Calculated properties

AlSiTaO6 (space group P42nm) by r2SCAN meta-GGA -> average electron effective mass 0.98 m_0
Si$_3$Ge$_5$ (space group R3m, #160), (0001) plane strained biaxially by -1.5% by GFN1-xTB (tight binding) (remark: doubtful: the gap is so narrow that the bands may be crossed or inverted) -> computed band gap E$_g$ 0.06 eV